An As(Al)[0] center (site 1 of 2) in ordered Ga0.5Al0.5As (Cm) (in-plane biaxial strain of -0.8%, (100) orientation (parent hexagonal {0001}), 32-atom simulation cell) was studied in DFT-PBEsol, where its calculated energy gap between occupied and unoccupied states equals 0.000 eV. An In(Ge) center (site 1 of 2) in 4H-Ge (P6_3/mmc) (12.5% In-doped) was studied in HSEsol, where its calculated energy gap between occupied and unoccupied states equals 0.000 eV. A neutral P vacancy in KSnP (P63mc) (24-atom cell) was studied in DFT-r2SCAN, where its calculated energy gap between occupied and unoccupied states equals 0.000 eV. As substituting for Si in TiPtSi (Pnma) (25% As) was studied in DFT-r2SCAN (remark: doubtful: the moment doesn't fit the electron count, so bands are partly filled on this k-mesh), where its calculated energy gap between occupied and unoccupied states equals 0.000 eV. An As(Ge) center in ordered Si0.5Ge0.5 (P3m1) (site fraction 1/18) was studied in DFT-PBEsol, where its calculated energy gap between occupied and unoccupied states equals 0.000 eV. Within DFT-PBEsol, kesterite SnZnCu2S4 (at a (001) biaxial strain of +2%) is found to have a calculated energy gap between occupied and unoccupied states of 0.046 eV. A neutral Ge-on-Zn antisite in a sheet of ZnGeCl6 (32-atom cell) was studied in HSE03, where its calculated energy gap between occupied and unoccupied states equals 2.402 eV. A Vac(Te)[0] center (next to 6 Sb) in BiSbTe3 (C2/m) (cell size N_atoms = 30) was studied in PBEsol+D3(BJ), where its calculated energy gap between occupied and unoccupied states equals 0.024 eV.